1. RbK3I4 (space group No. 65), on the lattice of RbTl3I4: DFT-HSE06 theoretical VBM–CBM gap 4.9 eV
2. AgCu2I4 (space group P-42m), +2% biaxial strain in the (110) plane, other dimensions held: vdW-DF3-opt2 density of electronic states g(E) within roughly 0.2 eV on either side of the Fermi level 0.819 states/eV per atom